Simulation summary

Within PBE+D3(BJ), a sheet of TiSSe (P3m1) (4 layers) is found to have a DOS within ~0.2 eV of EF of 0.244 states/eV per atom.
Within DFT-PBEsol, the (11-20) surface of TaNbC2 (P-6m2) (7.6 Å film) is found to have a DOS within ~0.2 eV of EF of 0.402 states/eV per atom.
Within DFT (LDA), TaMoAs2I2 (Cm, no. 8) (remark: doubtful) is found to have a DOS within ~0.2 eV of EF of 0.393 states/eV per atom.
RuCuAl4(101) surface (P4/mmm, no. 123) (d_slab = 10.0 Å) was studied in DFT (LDA) (remark: doubtful), where its DOS within ~0.2 eV of EF equals 0.481 states/eV per atom.